Calculated properties

TM gives a tellurium atom occupying a bromine lattice site in Br2PdSe6 [P-1] (1 of 6 replaced) (remark: doubtful: it includes the strain energy of another functional's geometry) a ΔE_sub of 1.03 eV. r²SCAN predicts that an oxygen atom occupying a fluorine lattice site in F6InNaTi [P312] (1 of 18 replaced) has a total spin magnetic moment of the cell of 1 μB and a maximum local spin moment of 0.172 μB.